We ran HSE06 hybrid DFT on an Al vacancy in the near-interface region of SiO₂ on polar-face Al₀.₂₅Ga₀.₇₅N (0.6 Å into the Al0.25Ga0.75N from interface 1, the metal face, (0001), of Al0.25Ga0.75N against SiO2, at a site bonded to 3 N + 1 O) (remark: one site in one model; this method missed its lab check) and found that its isotropic N-14 hyperfine coupling of the atom with the most spin (charge state -2) is 33.5 MHz.